Calculated properties

compound & symmetry & system & functional & V/N [A^3/atom] \\
\hline
Au2InGe & Pmmn & - & r2SCAN & 20.8 \\
BiGeTe3 & R-3 & - & r2SCAN+rVV10 & 33.9 \\
ZrOsBe4 & F-43m & - & r2SCAN & 11.1 \\
OsMo7Se16 & Cm & - & optB88-vdW & 21.1 \\
IrAl31Sb8As24 & Cm & spin polarization neglected & r2SCAN+rVV10 & 24.2 \\
Ge32PoSe31 & Pm-3m & - & r2SCAN & 22.4 \\
MgNbPt2 & P4/mmm & - & r2SCAN & 15.8 \\
Gd8MnAl7O24 & P-1 & - & r2SCAN & 10.5 \\
Sr7GaTi6Ir2O24 & P1 & - & r2SCAN & 11.9 \\
MnFe2Co3 & P-3m1 & - & r2SCAN & 11.5 \\
In2GeSe4 & I222 & - & r2SCANh & 30.5 \\
Y6In2O & P-3m1 & - & r2SCAN & 25.3 \\
double perovskite Sr2CoNbO6 & Fm-3m & - & r2SCAN+U & 11.7 \\
ZnHfN2 & Pna21 & - & r2SCAN+rVV10 & 13.3 \\
Sm6NpO12 & R-3 & - & r2SCAN & 15.0 \\
LaRhCu & Imma & - & r2SCAN & 18.3 \\